Calculated properties

| Compound | Symmetry | Functional | Result |
|---|---|---|---|
| LaAu4In3 | R-3m | r2SCAN meta-GGA | In 5s electron count per atom (filled states) 1.3; occupied In 5s band center relative to the Fermi level -5.66 eV; In 5p electron count per atom (filled states) 2.2; occupied In 5p band center relative to the Fermi level -3.68 eV |
| rhombohedral K$_{3}$CrO$_{3}$F$_{3}$ | R3 | r²SCAN shifted to the HSE06 gap | long-wavelength refractive index 1.74; ε$_{∞}$ 3.03; n at 589 nm 1.80; birefringence in the long-wavelength limit 0.220; double refraction for 589 nm light 0.270; reciprocal dispersive power 15 |
| epsilon-Lu$_{2}$S$_{3}$ | - | r²SCAN shifted to the HSE06 gap | photon energy hν at the 1 per micron onset of direct absorption 3.86 eV; calculated blueshift of the absorption onset from the bandgap 0.37 eV; photon energy hν at the 10 per micron onset of direct absorption 3.98 eV; direct contribution to the absorption coefficient at 589 nm 0.00 per μm; η$_{max}$ of an ideal 0.5 μm thick solar cell (direct transitions only) 0.1 % |
| CeLi<sub>2</sub>K<sub>2</sub>Se<sub>4</sub> | C2/m | HSE06 hybrid DFT | calculated electronic band gap 1.8 eV |
| Mg2Pt8Sb | P4/mmm | r2SCAN meta-GGA | imaginary part of the interband dielectric function at 3 eV 13; imaginary part of the interband dielectric function at 5 eV 5.3 |
| Sr3(BO3)2 | Pnnm | r2SCAN meta-GGA | formation energy per atom -3.0 eV per atom |
| BeNH | P4/nmm | r²SCAN+rVV10 | m$_{e}$* (∥ ab) 0.46 m_0; effective electron mass in the c direction 0.68 m_0 |
| MnC6O6N2H6S2F6 | P-1, No. 2 | r²SCAN+U+rVV10 | hole mass along the a-axis 1.9 m_0 |
| cubic LiIrPbH$_{6}$ | F$\bar{4}$3m | r2SCAN meta-GGA | energy above the ground-state hull 11 meV atom⁻¹; cohesive energy per atom 3.03 eV per atom; density 7.02 g cm⁻³; formation energy per atom including spin-orbit coupling -0.159 eV per atom |
| tetragonal ordered Hf$_{0.8}$Ti$_{0.2}$Rh | P4/mmm | r2SCAN meta-GGA | D(E$_{F}$) 0.88 per eV per atom |
| NiTa2Te2O10 | P-1 | r²SCAN+U shifted to the HSE06 gap | photon energy hν at the 1 per micron onset of direct absorption 4.70 eV; calculated blueshift of the absorption onset from the bandgap 0.31 eV; photon energy hν at the 10 per micron onset of direct absorption 4.85 eV; direct contribution to the absorption coefficient at 589 nm 0.00 per μm; η$_{max}$ of an ideal 0.5 μm thick solar cell (direct transitions only) 0.0 % |
| trigonal Ta$_{3}$MoGa$_{2}$C$_{2}$ | P3m1 | r2SCAN meta-GGA | reflectance dip wavelength 570 nm; R at the reflectance dip 45 % |
| tetragonal Ba$_{5}$Ho$_{8}$Zn$_{4}$O$_{21}$ | I4/m | r2SCAN meta-GGA | shear modulus G 64.0 GPa; Young's modulus 166 GPa; Poisson's ratio 0.30; density 8.12 g cm⁻³; bulk modulus 136 GPa; universal anisotropic index 0.60 |
| trigonal Ni$_{2}$AuSe$_{3}$ | P$\bar{3}$m1 | HSE06 hybrid DFT | bandgap calculated with spin–orbit coupling (SOC) 0.00 eV |
| cubic CoIrGaAl | F$\bar{4}$3m | r2SCAN meta-GGA | size of the spin moment per cobalt atom with spin-orbit interaction included 1.07 Bohr magnetons |
| tetragonal SrSnP | P4/nmm | r²SCAN+rVV10 | average atomic basin volume of strontium from Bader analysis 19.4 Å³; average atomic basin volume of tin from Bader analysis 30.1 Å³; average atomic basin volume of phosphorus from Bader analysis 35.2 Å³ |
| monoclinic NaCa$_{2}$PuBr$_{8}$ | P2/m | HSE06 hybrid DFT | calculated electronic band gap 3.4 eV |
| orthorhombic TiW | Cmmm | r2SCAN meta-GGA | formation energy per atom 0.0 eV per atom |
| tetragonal Sc$_{2}$Ir$_{5}$GaSi$_{2}$ | P4/mbm | r2SCAN meta-GGA | Sc 3d partial density of states at the Fermi level per eV per Sc atom 0.29; Ir 5d partial density of states at the Fermi level per eV per Ir atom 0.23; Ga 4s partial density of states at the Fermi level per eV per Ga atom 0.045; Ga 4p partial density of states at the Fermi level per eV per Ga atom 0.11; Si 3p partial density of states at the Fermi level per eV per Si atom 0.12 |
| tetragonal BaAgIn$_{3}$ | I4mm | r2SCAN meta-GGA | imaginary part of the interband dielectric function at 0.5 eV 19; imaginary part of the interband dielectric function at 0.75 eV 21; imaginary part of the interband dielectric function at 1 eV 27; imaginary part of the interband dielectric function at 1.25 eV 30; imaginary part of the interband dielectric function at 1.5 eV 31; imaginary part of the interband dielectric function at 2 eV 13 |
| Yb3TaO6 | C2/m | r2SCAN meta-GGA | net magnetization 0.088 T; spin polarization at E$_{F}$ -100 % |
| triclinic K$_{4}$Ta$_{2}$S$_{11}$ | P$\bar{1}$ | r²SCAN+rVV10 | B$_{0}$ 16 GPa |
| SrPdGeN | P4/nmm | r2SCAN meta-GGA | average atomic basin volume of strontium from Bader analysis 18.0 Å³; average atomic basin volume of palladium from Bader analysis 19.4 Å³; average atomic basin volume of germanium from Bader analysis 15.5 Å³; average atomic basin volume of nitrogen from Bader analysis 18.8 Å³ |
| monoclinic AuIrSe$_{4}$ | P2/m | r²SCAN shifted to the HSE06 gap | 589 nm index of refraction with vibration direction approximately normal to (100) 3.83; refractive index (589 nm, 5° from c) 4.95; real part of the refractive index for E ∥ b at 589 nm 5.28 |